PBE gives GaAlPSb [R3m] a K0 of 60 GPa. rigid-ion Morse (force field) predicts that fluorite-type tin dioxide [Fm-3m] has a K0 of 233 GPa. In the lab, SnO2 (rutile, P42/mnm) shows a bulk modulus of 212.3 GPa. MACE-MPA-0 (machine-learned potential) predicts that Hf6GaPb [Pm-3] has a K0 of 85 GPa. MACE-MPA-0+D3(BJ) (machine-learned potential) gives CsLaAu4O8 [I-4] a K0 of 100 GPa. GFN1-xTB (tight binding) gives V5HfCN5 [P3m1] a K0 of 183 GPa. SevenNet-l3i5 (machine-learned potential) predicts that SrAlP [P4/nmm] has a K0 of 44 GPa. SevenNet-0 (machine-learned potential) predicts that CrTaC2 [R-3m] has a K0 of 254 GPa. GFN1-xTB (tight binding) gives ordered Ga0.5Al0.5As [P3m1] a K0 of 61 GPa. PET-OMat-S (machine-learned potential) predicts that ordered In0.25Ga0.75Sb [Amm2] has a K0 of 42 GPa. bond-order (force field) predicts that ordered CdSe0.5Te0.5 [P3m1] has a K0 of 43 GPa. LDA predicts that Co3N4 [Fd-3m] has a K0 of 330 GPa. PET-MAD-S 1.6 (machine-learned potential) predicts that zinc-blende gallium phosphide [F-43m] has a K0 of 78 GPa. In the lab, it shows a bulk modulus of 88.8 GPa. PET-OMat-S (machine-learned potential) predicts that Mo3Ag [Pm-3m] has a K0 of 204 GPa. PET-MAD-S 1.6 (machine-learned potential) gives Ta3VS10 [Pm] (remark: doubtful: it relaxed to a cell whose proportions differ from the given one's by over 8%) a K0 of 18 GPa. GFN1-xTB (tight binding) predicts that zinc-blende boron phosphide [F-43m] has a K0 of 163 GPa. As measured, it has a bulk modulus of 170 GPa (zincblende). r2SCAN gives ordered Si0.5Ge0.5 [P63/mmc] a K0 of 81 GPa. r2SCAN predicts that KSnAs [P63mc] has a K0 of 29 GPa. LDA predicts that cubic Laves phase lanthanum dialuminide [Fd-3m] has a K0 of 73 GPa. Experimentally, it has a bulk modulus of 69 GPa. PET-OMat-S (machine-learned potential) gives Ti2NbN3 [P-3m1] a K0 of 270 GPa. PBE predicts that PbCd2Se3 [P-3m1] has a K0 of 55 GPa. PET-OMat-S (machine-learned potential) gives Rb4Au6S5 [P31m] a K0 of 10 GPa. PET-OMat-S (machine-learned potential) predicts that Ru4GeSi3 [Pm] has a K0 of 207 GPa. PET-OMAD-S (machine-learned potential) predicts that In3AlN3Sb [Pmm2] has a K0 of 99 GPa. PET-OMat-S (machine-learned potential) gives RhPtCu6 [P-6m2] a K0 of 167 GPa.